First-principles data

[r2SCAN, of the electrons alone, at long wavelengths] rhombohedral CaMgSn2S4 in R-3m: birefringence = 0.041, refractive index = 2.872
[r2SCAN+U, of the electrons alone, at long wavelengths] tetragonal ZrWO5 in P4/n: birefringence = 0.220, refractive index = 2.136
[HSE06, of the electrons alone, at long wavelengths] monoclinic MoB2O6 in C2: birefringence = 0.165, refractive index = 1.463
[HSEsol, of the electrons alone, at long wavelengths] tetragonal MgGa2SiAs4 in I-42m: birefringence = 0.036, refractive index = 3.140
[r2SCAN, of the electrons alone, at long wavelengths] orthorhombic Al2O3 (aluminum(III) oxide) in Cmc21: birefringence = 0.023, refractive index = 1.563 [lab value: Al2O3 (corundum): refractive index = 1.768 (white sapphire); Al2O3 (sapphire, R-3c): size of the birefringence = 0.008 (single crystal, at 1053 nm)]
[HSE06, on the structure from r2SCAN, of the electrons alone, at long wavelengths] orthorhombic TiGeWO6 in Cmmm: birefringence = 1.304, refractive index = 2.842
[PBEsol, on the structure from r2SCAN, of the electrons alone, at long wavelengths] Sm6TaO12 in R-3: birefringence = 0.443, refractive index = 2.909
[HSEsol, of the electrons alone, at long wavelengths] orthorhombic Ga3AsP3H3 in Cmc21: birefringence = 0.006, refractive index = 2.763
[HSE06, of the electrons alone, at long wavelengths] trigonal MoO2 (molybdenum(IV) oxide) in P31m: birefringence = 1.104, refractive index = 2.315
[r2SCAN, of the electrons alone, at long wavelengths] monoclinic Sr3CaB8O16 in P2: birefringence = 0.139, refractive index = 1.631
[r2SCAN, of the electrons alone, at long wavelengths] monoclinic RbLuF4 in P21/c: birefringence = 0.021, refractive index = 1.472
[HSEsol, of the electrons alone, at long wavelengths] CsZn2AlTe4 in P2/c: birefringence = 0.354, refractive index = 2.186
[r2SCAN, of the electrons alone, at long wavelengths] RbAu2PO4 in I-42d: birefringence = 0.083, refractive index = 1.485
[r2SCANh, of the electrons alone, at long wavelengths] tetragonal Cu2BeSiTe4 in I-4: birefringence = 0.009, refractive index = 3.035
[r2SCAN, of the electrons alone, at long wavelengths] orthorhombic SiO2 (silicon(IV) oxide) in Fdd2: birefringence = 0.017, refractive index = 1.523 [lab value: SiO2 (quartz, P3121): size of the birefringence = 0.009 (approximate value), refractive index = 1.55 (visible range)]
[r2SCANh, of the electrons alone, at long wavelengths] LiNbMoO6 in R3: birefringence = 0.492, refractive index = 2.014
[HSEsol, of the electrons alone, at long wavelengths] cubic ordered Cd0.75Zn0.25Se in P-43m: birefringence = 0.000, refractive index = 2.505
[r2SCAN, of the electrons alone, at long wavelengths] trigonal Ca2TeF2 in P-3m1: birefringence = 0.159, refractive index = 1.965
[HSE06, on the structure from r2SCAN+U, of the electrons alone, at long wavelengths] monoclinic AlCrV2O8 in C2/m: birefringence = 0.078, refractive index = 2.037
[r2SCAN, of the electrons alone, at long wavelengths] monoclinic LiAl4O5(OH)3 in Cm: birefringence = 0.043, refractive index = 1.687
[HSE06, of the electrons alone, at long wavelengths] triclinic Zr3TiNb4O12N4 in P1: birefringence = 0.231, refractive index = 2.549
[PBE0, of the electrons alone, at long wavelengths] Er3Al5O12 garnet: birefringence = 0.000, refractive index = 1.812 [lab value: refractive index = 1.853 (garnet, single crystal, at 589 nm)]
[r2SCANh, of the electrons alone, at long wavelengths] LaScNb6O12 in P-31m: birefringence = 1.101, refractive index = 2.903
[r2SCAN0, of the electrons alone, at long wavelengths] tetragonal CsAlO2 (caesium aluminate) in I4/mmm: birefringence = 0.023, refractive index = 1.653
[PBEsol+U, of the electrons alone, at long wavelengths] monoclinic MnV5O12 in C2/m: birefringence = 1.846, refractive index = 3.692
[r2SCANh, of the electrons alone, at long wavelengths] Li2CaSn2Te4 in R3m: birefringence = 0.694, refractive index = 3.396
[r2SCAN, of the electrons alone, at long wavelengths] monoclinic SmY2Ta3O12 in C2/c: birefringence = 0.114, refractive index = 2.072
[HSE06, of the electrons alone, at long wavelengths] monoclinic BaC2O5 (barium pyrocarbonate) in C2/c: birefringence = 0.173, refractive index = 1.461
[r2SCAN, of the electrons alone, at long wavelengths] alpha-sodium aluminum dioxide: birefringence = 0.057, refractive index = 1.669 [lab value: NaAlO2 (Pna21): refractive index = 1.566 (at 589 nm)]
[B3LYP, of the electrons alone, at long wavelengths] Bi2BeO4 in Fddd: birefringence = 0.099, refractive index = 2.345
[r2SCAN, of the electrons alone, at long wavelengths] monoclinic KNa2PO4 in P21/c: birefringence = 0.010, refractive index = 1.512
[r2SCAN, of the electrons alone, at long wavelengths] monoclinic ScGaAlN3 in Cc: birefringence = 0.042, refractive index = 2.316